Simulation summary

MACE-MPA-0 (machine-learned potential) run on HfZrO4 (space group P-4m2), -1.5% (100) biaxial strain finished: E_strain = 4.050 meV per atom, average in-plane stress (σxx + σyy)/2 (tensile > 0) = -3.852 GPa
DFT (PBE) run on CdZnO2 (space group P-4m2), -0.75% [100] uniaxial strain finished: E_strain = 0.221 meV per atom, uniaxial stress (tension positive) = -0.610 GPa
PBE+D3(BJ) run on In3GaTe2Se2 (space group P3m1), -3% uniaxial strain along [1-100] finished: E_strain = 4.724 meV per atom, uniaxial stress (tension positive) = -1.633 GPa
PET-MAD-S 1.6 (machine-learned potential) run on Ti2HfCN2 (space group Imm2), -0.5% [100] uniaxial strain finished: E_strain = 0.342 meV per atom, uniaxial stress (tension positive) = -1.989 GPa
PET-MAD-S 1.6 (machine-learned potential) run on Hf3ZrO8 (space group P-4m2), +1.6% biaxial strain in the (100) plane finished: E_strain = 5.437 meV per atom, average in-plane stress (σxx + σyy)/2 (tensile > 0) = 4.577 GPa
DFT (PBE) run on WO3 (space group P1), -2.25% (001) biaxial strain finished: E_strain = 6.358 meV per atom, average in-plane stress (σxx + σyy)/2 (tensile > 0) = -2.812 GPa
SevenNet-l3i5 (machine-learned potential) run on Cd5SeTe4 (space group I4/mmm), -2% uniaxial strain along [110] finished: E_strain = 2.135 meV per atom, uniaxial stress (tension positive) = -1.272 GPa
SevenNet-l3i5 (machine-learned potential) run on BaSrRu2O6 (space group Imm2), -2% (001) biaxial strain finished: E_strain = 8.009 meV per atom, average in-plane stress (σxx + σyy)/2 (tensile > 0) = -4.894 GPa
SevenNet-l3i5 (machine-learned potential) run on Co3NiSi8 (space group Pmmm), +1% [001] uniaxial strain finished: E_strain = 0.467 meV per atom, uniaxial stress (tension positive) = 1.195 GPa
SevenNet-l3i5 (machine-learned potential) run on cubic EuTiO3, +1.5% (001) biaxial strain finished: E_strain = 5.609 meV per atom, average in-plane stress (σxx + σyy)/2 (tensile > 0) = 4.785 GPa
DFT (PBEsol) run on SrNi2Ag3 (space group P6/mmm), +0.5% (0001) biaxial strain finished: E_strain = 0.462 meV per atom, average in-plane stress (σxx + σyy)/2 (tensile > 0) = 0.763 GPa
DFT (PBE) run on Ba2TiSnO6 (space group P4mm), +1% biaxial (001) strain at constant perpendicular cell length finished: E_strain = 2.670 meV per atom, average in-plane stress (σxx + σyy)/2 (tensile > 0) = 3.292 GPa
DFT (PBEsol) run on HfZr2TiO8 (space group P2/m), +1% (001) biaxial strain finished: E_strain = 2.228 meV per atom, average in-plane stress (σxx + σyy)/2 (tensile > 0) = 2.955 GPa
CHGNet 0.3.0 (machine-learned potential) run on ScTaPd6 (space group P4/mmm), +4.5% [001] uniaxial strain finished: E_strain = 5.208 meV per atom, uniaxial stress (tension positive) = 2.407 GPa
DFT (PBE) run on AlN, shear strain of +3.6% between the [0001] and [1-100] directions finished: E_strain = 4.819 meV per atom, shear stress σs = 4.030 GPa
DFT (PBEsol) run on Al3In (space group I4/mmm), -2% (001) biaxial strain (remark: doubtful: the k-mesh, or the interpolation on it, may be too coarse) finished: E_strain = 1.570 meV per atom, average in-plane stress (σxx + σyy)/2 (tensile > 0) = -0.373 GPa
DFT (PBE) run on PdAuSn8 (space group C222), -1% (001) biaxial strain (remark: doubtful) finished: E_strain = 1.298 meV per atom
PET-OMAD-S (machine-learned potential) run on Zr2NbO6 (space group P-3m1), +2% (0001) biaxial strain finished: E_strain = 6.971 meV per atom, average in-plane stress (σxx + σyy)/2 (tensile > 0) = 5.260 GPa
PET-OMat-S (machine-learned potential) run on delta-Pd2Al3, +1.5% (11-20) biaxial strain finished: E_strain = 4.873 meV per atom, average in-plane stress (σxx + σyy)/2 (tensile > 0) = 3.141 GPa
DFT (PBEsol) run on InF3 (space group Pm-3m), -3.6% (001) biaxial strain finished: E_strain = 43.02 meV per atom, average in-plane stress (σxx + σyy)/2 (tensile > 0) = -11.42 GPa
SevenNet-l3i5 (machine-learned potential) run on Mn3Co2Pt5 (space group P2/m), +3.38% shear strain between [001] and [010] finished: E_strain = 3.840 meV per atom, shear stress σs = 2.594 GPa
PET-MAD-S 1.6 (machine-learned potential) run on ZrTiH2 (space group Pm), +0.75% (001) biaxial strain finished: E_strain = 0.805 meV per atom, average in-plane stress (σxx + σyy)/2 (tensile > 0) = 1.489 GPa
DFT (PBEsol) run on Li2GaAlGe2 (space group R3m), shear strain of +5.4% between the [11-20] and [0001] directions finished: E_strain = 7.398 meV per atom, shear stress σs = 2.423 GPa
PET-MAD-S 1.6 (machine-learned potential) run on Pb3SiS8 (space group R-3m), -0.8% (0001) biaxial strain finished: E_strain = 0.722 meV per atom, average in-plane stress (σxx + σyy)/2 (tensile > 0) = -0.570 GPa
DFT (LDA) run on CuAu-ordered Ga2SbAs, +1.6% biaxial (110) strain at constant perpendicular cell length finished: E_strain = 5.483 meV per atom, average in-plane stress (σxx + σyy)/2 (tensile > 0) = 2.117 GPa
MEAM (force field) run on MgAl (space group P2/m), +1% [001] uniaxial strain finished: E_strain = 0.426 meV per atom, uniaxial stress (tension positive) = 0.684 GPa
DFT (PBE) run on W2MoSi6 (space group C222), -0.5% uniaxial strain along [001] (remark: doubtful: it includes the strain energy of another functional's geometry) finished: E_strain = 1.157 meV per atom
DFT (PBEsol) run on Mg2STe (space group P3m1), -1% (0001) biaxial strain finished: E_strain = 1.110 meV per atom, average in-plane stress (σxx + σyy)/2 (tensile > 0) = -0.654 GPa
MACE-MPA-0 (machine-learned potential) run on SrPbTi2O6 (space group I4mm), -0.75% [001] uniaxial strain finished: E_strain = 0.125 meV per atom, uniaxial stress (tension positive) = -0.448 GPa
PET-OMAD-S (machine-learned potential) run on Ga3N2P (space group P3m1), +2.4% biaxial strain in the (0001) plane, other dimensions held finished: E_strain = 13.68 meV per atom, average in-plane stress (σxx + σyy)/2 (tensile > 0) = 6.226 GPa
GFN1-xTB (tight binding) run on rock-salt TiN (space group Fm-3m), +1.5% uniaxial strain along [110] finished: E_strain = 1.782 meV per atom, uniaxial stress (tension positive) = 3.821 GPa
SevenNet-0 (machine-learned potential) run on Pb3CdS4 (space group R-3m), +3% biaxial (0001) strain at constant perpendicular cell length finished: E_strain = 16.12 meV per atom, average in-plane stress (σxx + σyy)/2 (tensile > 0) = 3.200 GPa